DFT results

We ran LC-ωPBE-D3(BJ)/SMD//B3LYP-D4 on the aqueous cleavage of the Si-N bond of SiH3-NHSiH3 (a cluster model of hydrogen-rich nitride or polysilazane) by water (helped by H3PO4) (3 further explicit waters, etchant at 1 mol/L, associative path) (remark: this method missed its lab check; in ωB97M-V/SMD it lies below a neighboring minimum, so is no barrier from that side) and found that its Gibbs energy of the second transition state relative to the separated reactants (Si-N breaks and H transfer, 25 °C) is 16.0 kJ/mol.
We ran LDA on rock salt AlN with Yb on 33.3% of the cation sites (stress-free, one quasi-random Al32Yb16N48 cell) (remark: not checked against measurements) and found that its lattice constant a is 4.316 Å.